First-principles data

- Al2CTe (I-42d): r2SCAN static dielectric constant 13
- CuInAl4Se8 (C2): r2SCAN elastic constant (C44) 35.3 GPa, elastic constant (C55) 16.3 GPa, elastic constant (C66) 35.3 GPa, elastic constant (C15) 0.9 GPa, elastic constant (C25) -0.1 GPa, elastic constant (C35) -1.1 GPa
- Cu3GaAl2Se6 (C2), p-type transport: HSE06 with spin–orbit coupling highest power factor over relaxation time (300 K) 8.3 ×10¹⁰ W/(m K² s), highest power factor over relaxation time (600 K) 27 ×10¹⁰ W/(m K² s), highest power factor over relaxation time (900 K) 45 ×10¹⁰ W/(m K² s)
- Na4SnS4 (P-421c), electrons: r2SCAN with spin–orbit coupling Seebeck coefficient at 900 K (doping 1e+18 per cm³) -512 μV/K, Seebeck coefficient at 900 K (doping 1e+19 per cm³) -316 μV/K, Seebeck coefficient at 900 K (doping 1e+20 per cm³) -142 μV/K, Seebeck coefficient at 900 K (doping 1e+21 per cm³) -43 μV/K
- CuInHfS3 (Cmcm): HSE06 electronic permittivity 9.02, refractive index 3.00, birefringence 0.180, reflectance below the gap 0.250, electronic polarisability 21.9 Å³ per formula unit
- CrTaO4 (I4_1md): r2SCAN+U and HSE06 static dielectric constant 26 [experiment: CrTaO4 (P42/mnm): static permittivity 9.7 (ceramic, at 4 GHz)]
- Ag2SnGeS4 (Pmn2_1): r2SCAN (remark: signs depend on the cell's orientation) piezoelectric stress coefficient (e15) -0.12 C/m², piezoelectric stress coefficient (e24) 0.21 C/m², piezoelectric stress coefficient (e31) 0.00 C/m², piezoelectric stress coefficient (e32) 0.13 C/m², piezoelectric stress coefficient (e33) -0.44 C/m²
- BiS2 (C2/m), holes: r2SCAN with spin–orbit coupling (remark: The undoped crystal's own electrons and holes change the coefficient by 10 μV/K or more up to 10¹⁸ per cm³ at 900 K, and the second set's often at heavier doping and lower temperature too. Those values hang on the gap, and on giving electrons and holes the same relaxation time. r2SCAN usually makes a gap too narrow. HSE06 gives these bands a gap of 1.23 eV) Seebeck coefficient at 900 K (doping 1e+18 per cm³) 512 μV/K, Seebeck coefficient at 900 K (doping 1e+19 per cm³) 508 μV/K, Seebeck coefficient at 900 K (doping 1e+20 per cm³) 315 μV/K, Seebeck coefficient at 900 K (doping 1e+21 per cm³) 135 μV/K
- SrNiGe2 (Cmcm): r2SCAN rms displacement at 298 K (Ge, a) 0.101 Å, rms displacement at 298 K (Ge, b) 0.082 Å, rms displacement at 298 K (Ge, c) 0.083 Å
- Mg2TaN3 (Cmc21), at 300 K: r2SCAN lattice thermal conductivity within one 100 nm grain (a) 11 W/(m K), lattice thermal conductivity within one 100 nm grain (b) 11 W/(m K), lattice thermal conductivity within one 100 nm grain (c) 19 W/(m K)
- LaCrSbO6 (Cc): r2SCAN+U and HSE06 elastic constant (C46) 25.5 GPa
- tetragonal CsHF2, electrons as charge carriers: r2SCAN with spin–orbit coupling Seebeck coefficient at 300 K (doping 1e+18 per cm³) -411 μV/K, Seebeck coefficient at 300 K (doping 1e+19 per cm³) -220 μV/K, Seebeck coefficient at 300 K (doping 1e+20 per cm³) -72 μV/K